First-principles data

Task: estimate the GGA-PBEsol result for tetragonal Mg$_{2}$GeSe$_{4}$ [I$\bar{4}$2m].
Answer: elastic constant C33 29.61 GPa, elastic constant C44 17.79 GPa, Poisson's ratio (Hill average) 0.331, longitudinal speed of sound in a polycrystal 3.294 km/s, transverse speed of sound in a polycrystal 1.654 km/s and elastic Debye temperature 184.0 K

Task: estimate the optB88-vdW+U result for hexagonal VTe$_{2}$ [P$\bar{6}$m2].
Answer: largest spin moment on one atom 1.890 μB